Computed values

Q: What does DFT (PBEsol) give for CaZn2TeO6 (R3)?
A: The hole eff. mass (directional harmonic avg.) is 3.330 m₀, the isotropic shear modulus μ (Hill approximation) is 52.42 GPa, the VRH Young's modulus is 139.6 GPa, the elastic tensor component C11 is 234.1 GPa, the elastic tensor component C12 is 123.0 GPa and the elastic tensor component C13 is 86.47 GPa.